GeSiO4 (P321), +2% biaxial strain in the (0001) plane
functional: DFT (PBE)
remark: doubtful
hole mass (harmonic mean over directions): 2.209 m_e

O3Br, freestanding sheet
functional: revPBE+D3(BJ)
remark: doubtful
hole mass (harmonic mean over directions): 8.782 m_e

ScAlN2 (R-3m)
functional: vdW-DF-cx
hole mass (harmonic mean over directions): 0.493 m_e

ZrO2 (Pca21)
functional: rev-vdW-DF2
hole mass (harmonic mean over directions): 1.922 m_e

monoclinic Cu2PbO2 (copper lead oxide) (C2/c), -1.5% biaxial strain in the (010) plane
functional: SCAN
remark: doubtful
hole mass (harmonic mean over directions): 1.315 m_e

cubic Na3AlF6 (sodium aluminum fluoride) (Fm-3m)
functional: r2SCAN meta-GGA
remark: doubtful
hole mass (harmonic mean over directions): 3.268 m_e

monoclinic LiMnO2 (lithium manganese(III) oxide) (P2/c)
functional: DFT (PBE)
remark: doubtful: the differences between the cells may be largely numerical noise or rounding
hole mass (harmonic mean over directions): 0.857 m_e

monoclinic LaScTa2S8 (lanthanum scandium tantalum sulfide) (Cm)
functional: r2SCAN meta-GGA
hole mass (harmonic mean over directions): 3.541 m_e